Calculated properties

amorphous In-Zn mixed oxide with a molar In-to-Zn ratio of 5:1, Zn atom (bonded to 4 O at 1.95 to 2.02 Å), pristine structure from quench run 5
functional: LAK on r2SCAN geometries
remark: such values missed their lab check; a learned potential made the glass
zinc-67 quadrupolar coupling C_Q: 26.7 MHz

amorphous In-Zn mixed oxide with a molar In-to-Zn ratio of 1:3, Zn atom (bonded to 4 O; 3.16 Å from the defect) at an O vacancy with one H 2.5 Å away (charge -1; as H on metal; the missing O was bonded to 1 In and 3 Zn; the metals nearest to the vacant site are Zn at 1.5 Å, Zn at 1.7 Å, In at 2.1 Å, Zn at 2.1 Å and Zn at 3.1 Å)
functional: LAK on r2SCAN geometries
remark: such values missed their lab check; a learned potential made the glass; it may ionize in a larger cell; metals trap two of the electrons, and in HSE06 such forms are almost never as stable as charge +1; the sign means little, as η is near 1
zinc-67 quadrupolar coupling C_Q: 15.7 MHz